compound	system	theory	remark	result
bare (100) face of TiN	reaction Mo(MeCp)(CO)2(NO) → O* + C8H7MoNO2* (Mo(MeCp)(CO)2(NO) = dicarbonyl(methylcyclopentadienyl)(nitrosyl)molybdenum) at a full inhibitor layer of aniline (bound by aniline → C6H6N* + ½ H2; 4.5 per nm²), 1.78 nm² cell	optB88-vdW//r2SCAN+rVV10	not checked against measurements; from a constrained structure, not a true saddle	TS energy relative to separated reactants 3.01 eV; change in transition-state energy on inhibition, inhibited minus uninhibited, most favourable site on each surface 5.13 eV
amorphous HfO2 with 6.7 OH per nm²	reaction O-H* + Hf(NMe2)4 → O-Hf(NMe2)3* + HNMe2 (Hf(NMe2)4 = tetrakis(dimethylamido)hafnium) at a full inhibitor layer of phenylphosphonic acid (bound by PhPO3H2 + OH* → PC6H5O3* + H* + H2O; 3.3 per nm²), 1.19 nm² cell, gas at 10 Pa	transition-state theory on r2SCAN+rVV10	not checked against measurements; a lower path may exist; a surface atom is drawn up, over an unknown barrier; one patch of a glass that a learned potential made; with estimated vibrations	log10 of the net turnover frequency in s⁻¹ at 150 °C, neglecting competing reactions -25.5; log10 of the net turnover frequency in s⁻¹ at 250 °C, neglecting competing reactions -21.7; log10 of the net turnover frequency in s⁻¹ at 350 °C, neglecting competing reactions -19.0